a Zr2LiS4(311) slab (#227) was studied in r2SCAN+rVV10, where its γ_surf equals 0.8 J/m².

a NbIBr2Cl(103) slab (#71) was studied in r2SCAN+rVV10 (remark: may be polar), where its γ_surf equals 0.3 J/m².

a ZnCu2SiSeS3(001) slab (#8) was studied in DFT (r2SCAN), where its γ_surf equals 0.5 J/m².

a Dy2O6S(101) slab (#15) was studied in DFT (r2SCAN), where its γ_surf equals 0.8 J/m².